Simulation summary

Compound, Space group, System, Method, Result
Cr3V5, -, "(110)-oriented film, film thickness ~8 Å", HLE17, density of states within about 0.2 eV of the Fermi level 1.068 states/eV per atom
GeN2SiV4, "P-6m2, hexagonal", "(11-20)-oriented surface, 7.3 Å thick film", DFT-LDA, density of states within about 0.2 eV of the Fermi level 0.866 states/eV per atom
CuRh3, "R-3m, rhombohedral", "(11-20)-oriented surface, 13.3 Å thick film", BEEF-vdW, density of states within about 0.2 eV of the Fermi level 1.405 states/eV per atom
Rh2Ta, "I41/amd, tetragonal", "(001)-oriented surface, 6.0 Å thick film", r2SCAN+SOC, density of states within about 0.2 eV of the Fermi level 0.539 states/eV per atom
Mn, "P63/mmc, hexagonal", -, hybrid DFT (HSE06), density of states within about 0.2 eV of the Fermi level 0.759 states/eV per atom; mean Fermi velocity 4.139 10⁵ m/s
B4CaV, "P6/mmm, hexagonal", "(11-20)-oriented surface, 4.5 Å thick film", DFT (r2SCAN), density of states within about 0.2 eV of the Fermi level 0.401 states/eV per atom
NbNiO4, "C2/m, monoclinic", "(001)-oriented surface, 12.2 Å thick film", DFT (r2SCAN), density of states within about 0.2 eV of the Fermi level 0.127 states/eV per atom; spin polarisation near the Fermi level 93.29 %; largest spin moment on one atom 1.199 μB
HfRh5Y4, "P4/mmm, tetragonal", -, DFT (PBEsol), density of states within about 0.2 eV of the Fermi level 0.493 states/eV per atom; shear modulus (Hill average) 37.46 GPa; Young's modulus (Hill average) 102.6 GPa; elastic constant C11 176.4 GPa; elastic constant C12 105.0 GPa; elastic constant C13 113.2 GPa
paramontroseite O2V, -, "(100)-oriented surface, 13.9 Å thick film", DFT (PBEsol), density of states within about 0.2 eV of the Fermi level 0.400 states/eV per atom; spin polarisation near the Fermi level 95.63 %; largest spin moment on one atom 0.932 μB
InSe4Y8, "I4/m, tetragonal", "(101)-oriented surface, 11.3 Å thick film", hybrid DFT (HSE06), density of states within about 0.2 eV of the Fermi level 0.518 states/eV per atom
Co2Ni4Zr, "I4/mmm, tetragonal", "(101)-oriented surface, 3.7 Å thick film", hybrid DFT (HSE06), density of states within about 0.2 eV of the Fermi level 0.426 states/eV per atom; spin polarisation near the Fermi level -0.68 %; largest spin moment on one atom 2.304 μB
Y3Au2Ga, P4/mmm, -, r2SCAN+SOC, density of states within about 0.2 eV of the Fermi level 0.527 states/eV per atom
CaLa2Zn, "P4mm, tetragonal", "(110)-oriented surface, 10.3 Å thick film", v2-sregTM, density of states within about 0.2 eV of the Fermi level 1.188 states/eV per atom
AuNi, -, "(001)-oriented film, approximately 14 Å thick, with Ag on the outermost Au sites", DFT (PBEsol), density of states within about 0.2 eV of the Fermi level 1.021 states/eV per atom; spin polarisation near the Fermi level -56.06 %; largest spin moment on one atom 0.474 μB
B4Ni, "R-3m, rhombohedral", "(11-20)-oriented surface, 10.1 Å thick film", vdW-DF3-opt2, density of states within about 0.2 eV of the Fermi level 0.229 states/eV per atom
CaS2Y, "P63/mmc, hexagonal", -, DFT-LDA, density of states within about 0.2 eV of the Fermi level 0.338 states/eV per atom